First-principles data

Within PET-OMAD-S (machine-learned potential), orthorhombic In3AlNSb3 (Amm2) (strained +4.5% in shear between [010] and [001]) is found to have a lowest zone-center optical phonon frequency (negative if imaginary) of 21.78 cm^-1.

tetragonal MoPt2Au (P4/mmm) was studied in r2SCAN, where its lowest zone-center optical phonon frequency (negative if imaginary) equals 60.32 cm^-1.

Be2Zn4S5Se (P3m1) was studied in r2SCAN, where its lowest zone-center optical phonon frequency (negative if imaginary) equals 43.44 cm^-1, its mean high-frequency relative permittivity equals 5.405, its directionally averaged long-wavelength refractive index equals 2.325 and its Δn (ne − no) equals 0.029.

Within PBEsol, trigonal CsKPbF6 (P3m1) (-2% biaxial strain parallel to (0001)) is found to have a lowest zone-center optical phonon frequency (negative if imaginary) of -34.95 cm^-1, a mean high-frequency relative permittivity of 2.422, a directionally averaged long-wavelength refractive index of 1.556 and a Δn (ne − no) of -0.022.